DFT results

Task: estimate the RPBE result for a Si vacancy (VSi) in MoSi2 (molybdenum disilicide) (No. 139) (remark: the same calculation in r2SCAN missed its lab check on diffusion in compounds; may not be converged with the cell's size).
Answer: basal-plane diffusion activation energy Q, E_f + Em, stoichiometric composition at 300 °C 2.64 eV and activation enthalpy for diffusion parallel to c, ΔHf + ΔHm, at stoichiometry and 300 °C 3.22 eV